Calculated properties

Compound & Symmetry & System & Theory & Remark & Result & observed \\
\hline
reidite (ZrSiO4) & #88 & (100) in-plane biaxial strain of -2% & PBEsol & - & lowest zone-center optical phonon frequency (negative if imaginary) 203.1 1/cm; average electronic part of the relative permittivity 4.586; polarization-averaged long-wavelength refractive index 2.141 & unstrained ZrSiO4 (phase not stated): electronic permittivity 3.8 (refractive index squared), refractive index 1.94 \\
orthorhombic ordered YSc0.5Al0.5N2 & #25 & constrained to the Y2GaAlN4 lattice & LDA & - & harmonic average of the effective mass of holes over crystal directions 0.361 m₀ & - \\
FeNiP2Br2 & Pm & -3.6% biaxial strain in the (001) plane & PET-OMat-S (machine-learned potential) & doubtful: it relaxed to a cell whose proportions differ from the given one's by over 8% & E_strain 13.57 meV atom⁻¹; average in-plane normal stress (+ tensile, − compressive) -3.499 GPa & - \\
InGaAsSb & Pmm2 & +0.75% biaxial strain in the (001) plane & PBEsol & - & unit-cell parameter a 4.322 Å; unit-cell edge length b 4.357 Å; c 6.067 Å; theoretical density 5.541 g/cm^3; mean nearest-neighbor separation 2.590 Å; shortest bond length from As to its first coordination sphere 2.537 Å & - \\